Computed values

DD-RSH-CAM run on ordered AlSb0.5As0.5 [P-4m2], C replacing Sb (CSb), an ordered alloy finished: distance between C and its nearest neighbor Al in the -1 charge state = 2.03 Å, off-center distance of the C dopant, charge state -1 = 0.01 Å